{"formula": "Mn₂Sb(100)", "sg": "P4/nmm, No. 129", "case": "d_slab = 7.7 Å", "xc": "DFT-PBEsol", "remark": "not the ground state; doubtful: the cells may differ in a second way, such as a distortion that only some of them made, so their differences needn't come from the stated change", "magnetization M [μB/atom]": 1.90}